DFT results

Within HSE06, Hf<sub>6</sub>GaP<sub>2</sub>(10-10) surface in No. 189 (12.3 Å film) is found to have a DOS within ~0.2 eV of E<sub>F</sub> of 0.526 states/eV per atom.
Co<sub>3</sub>Si<sub>2</sub>(0001) surface in No. 164 (9.3 Å film) was studied in HSE06, where its DOS within ~0.2 eV of E<sub>F</sub> equals 0.401 states/eV per atom.
Within MS1, TaIr<sub>3</sub>(0001) surface in No. 166 (17.8 Å film) is found to have a DOS within ~0.2 eV of E<sub>F</sub> of 0.552 states/eV per atom.
Within TM, the (100) surface of TaRuRhGa in I-4m2 (4.1 Å film) is found to have a DOS within ~0.2 eV of E<sub>F</sub> of 0.904 states/eV per atom.